Simulation summary

## Ag₂GaAlTe₄ (space group No. 82)
DFT-HSE06 results
theoretical least direct gap: 1.64 eV
theoretical band gap with spin-orbit coupling: 1.43 eV

## Cd24Zn7NiO32 (space group Cm)
DFT-r2SCAN results
theoretical band gap: 0.0 eV

## Li₃Cu₄CoO₈ (space group No. 12)
DFT-r2SCAN results
volume: 9 Å³/atom

## Mg₃Nb₂O₈ (space group No. 15)
DFT-r2SCAN results
formation energy: -3.0 eV/atom

## CuC6O4N6H4 (space group C2/m), (201) surface
r2SCAN+rVV10 results
surface energy: 0.3 J/m2

## CoGa₂F₉ (space group No. 12)
DFT-r2SCAN results
shear modulus: 54 GPa
Young's modulus: 140 GPa

## UZrC2 (space group R-3m), neutral C vacancy, C-rich
DFT (LDA) results
formation energy: 1.5 eV

## Mg2TeSe (space group R3m), Ge on Se's site
the study of a defect (r2SCAN+rVV10, along one configuration coordinate) results
width of the defect's emission band at half its height, at 300 K: 0.58 eV
defect's Huang-Rhys factor: 70.6

## Y3AlO (space group Pm-3m)
DFT-r2SCAN results
volume: 21 Å³/atom

## SrCaSiO4 (space group Pnma)
DFT-r2SCAN results
bulk modulus: 88 GPa

## Sc₃Ni₂ (space group No. 127)
DFT-r2SCAN results
bulk modulus: 96 GPa

## SrZn₂O₃ (space group No. 71), F at an interstitial site (Fᵢ)
the study of a defect (r2SCAN, against HSE06's band edges) results
defect's formation energy in mid-gap, under the growth that favours it: 1.74 eV
interstitial's formation energy in mid-gap, from its element: -2.16 eV

## Tb₃GaS₂ (space group No. 12), (101̄) face
DFT-r2SCAN results
work function: 3.4 eV

## AgMg₂AlTe₄ (space group No. 121)
DFT-HSE06 results
theoretical band gap: 2.6 eV

## Ti₂NbGe₂ (space group No. 127), (211) face
DFT-r2SCAN results
remark: on (211), with the saddle 0.48 eV below the gas
barrier to splitting gaseous H2 in r2SCAN: 0 eV

## TlCuHfSe3 (space group Cmcm)
DFT-r2SCAN results
bulk modulus: 42 GPa